tetragonal niobium trialuminide in I4/mmm, #139, Clᵢ center, under 1 bar of Cl2, if no compound forms
functional: r²SCAN
remark: not checked against measurements
log10 of the equilibrium concentration of dissolved Cl in atoms per host atom at 100 °C: -74.7
log10 of the equilibrium concentration of dissolved Cl in atoms per host atom at 400 °C: -43.2
log10 of the equilibrium concentration of dissolved Cl in atoms per host atom at 800 °C: -28.6

cubic vanadium in Im3̄m, #229, Clᵢ center, under 1 bar each of HCl and H2, if no compound forms
functional: r²SCAN+rVV10 on rescaled r²SCAN geometries
remark: not checked against measurements; run without spin, though r2SCAN would give the crystal moments
log10 of the equilibrium concentration of dissolved Cl in atoms per host atom at 100 °C: -26.2
log10 of the equilibrium concentration of dissolved Cl in atoms per host atom at 400 °C: -16.8
log10 of the equilibrium concentration of dissolved Cl in atoms per host atom at 800 °C: -12.3

cubic iron in Im3̄m, #229, Cl trapped at a vacancy, ferromagnetic, vacancies in equilibrium, under 1 bar each of HCl and H2, if no compound forms
functional: PBEsol on rescaled RPBE geometries
remark: not checked against measurements
log10 of the equilibrium concentration of dissolved Cl in atoms per host atom at 100 °C: -47.1
log10 of the equilibrium concentration of dissolved Cl in atoms per host atom at 400 °C: -27.4
log10 of the equilibrium concentration of dissolved Cl in atoms per host atom at 800 °C: -18.2

tetragonal Ti₂CN in I4₁/amd, #141, Clᵢ center, Cl takes a site of C and pushes that atom out, under 1 bar of Cl2, if no compound forms
functional: RPBE on rescaled r²SCAN geometries
remark: not checked against measurements; the lowest interstitial has a host atom off its site, which may take a high barrier to reach; in the undisturbed crystal it would dissolve less, bind to vacancies much more strongly and perhaps move faster; the small cell strains the interstitial, raising its energy
log10 of the equilibrium concentration of dissolved Cl in atoms per host atom at 100 °C: -91.8
log10 of the equilibrium concentration of dissolved Cl in atoms per host atom at 400 °C: -53.0
log10 of the equilibrium concentration of dissolved Cl in atoms per host atom at 800 °C: -34.8

Nb in Im-3m, Cl trapped at a vacancy, vacancies in equilibrium, under 1 bar of Cl2, if no compound forms
functional: r²SCAN+rVV10 on rescaled r²SCAN geometries
remark: not checked against measurements
log10 of the equilibrium concentration of dissolved Cl in atoms per host atom at 100 °C: -14.3
log10 of the equilibrium concentration of dissolved Cl in atoms per host atom at 400 °C: -9.5
log10 of the equilibrium concentration of dissolved Cl in atoms per host atom at 800 °C: -7.1

tetragonal ruthenium(IV) oxide in P4₂/mnm, #136, Clᵢ center, Cl takes a site of O and pushes that atom out, under 1 bar each of HCl and H2, if no compound forms
functional: RPBE on rescaled r²SCAN geometries
remark: not checked against measurements; run without spin, though r2SCAN would give the crystal moments
log10 of the equilibrium concentration of dissolved Cl in atoms per host atom at 100 °C: -89.2
log10 of the equilibrium concentration of dissolved Cl in atoms per host atom at 400 °C: -51.7
log10 of the equilibrium concentration of dissolved Cl in atoms per host atom at 800 °C: -34.3